Calculated properties

| Compound | Space group | Method | Formation energy from the elements [eV atom⁻¹] |
|---|---|---|---|
| LaMg2ZnP3 | P63/mmc | DFT (r2SCAN) | -1.0 |
| Y4Mg3Rh2 | P2/m, No. 10 | r²SCAN+rVV10 | -0.4 |
| LaIr2As2 | P4/nmm, No. 129 | DFT-PBEsol | -0.8 |
| RbAuS3 | C2/c | r²SCANh | -0.6 |